First-principles data

[DFT (PBEsol)] Pd diffusion in Cu (bulk) (remark: the same calculation in r2SCAN missed its lab check): energy difference between substitutional Pd and the most stable state of Pd there = 0.00 eV, ΔE(Pd_Cu–V_Cu) vs. the lowest-energy Pd configuration there = 1.23 eV
[DFT (PBEsol)] Pd migration along the N-terminated Cu(111)/TiN(111) coincidence interface, 4:3 supercell match, relative rotation 30°, with the strain (-2.4% and -2.4%) applied to TiN (remark: the same calculation in r2SCAN missed its lab check; an idealized interface): energy difference between substitutional Pd and the most stable state of Pd there = 0.00 eV, ΔE(Pd_Cu–V_Cu) vs. the lowest-energy Pd configuration there = 0.42 eV